First-principles data

Compound; Space group; System; Method; Strain perpendicular to the (001) plane [%]
ZrS (zirconium monosulfide); P4/nmm; +2% biaxial strain in the (001) plane; DFT-r2SCAN; -1.439